DFT results

Within WC, In2Al4As5P [P3m1, #156] (fixed Ga2Al4As5P cell) is found to have a calculated smallest direct gap of 1.184 eV. Within evGW0@PBEsol, SiF4 [C2/c] is found to have a calculated smallest direct gap of 13.61 eV. RaCd2P2 [P-3m1, #164] was studied in r2SCAN, where its calculated smallest direct gap equals 0.947 eV. HZn2PS5 [P-1, #2] was studied in r2SCAN, where its calculated smallest direct gap equals 2.679 eV. Within HSE06, Sr3Al3Si2SbO14 [P321, #150] (biaxially strained by +1.5% in the (0001) plane) is found to have a calculated smallest direct gap of 5.932 eV, an energy relative to the unstrained cell of 3.214 meV/atom and a mean in-plane stress, positive in tension of 2.681 GPa. Within r2SCAN50, LiAuH2 [R-3m, #166] is found to have a calculated smallest direct gap of 3.528 eV. Within vdW-DF3-opt1, ZrGe [F-43m, #216] (remark: doubtful: the gap is so narrow that the bands may be crossed or inverted) is found to have a calculated smallest direct gap of 0.098 eV. NaICl2 [P6_3/mmc, #194] was studied in GW (G0W0@r2SCAN), where its calculated smallest direct gap equals 4.367 eV.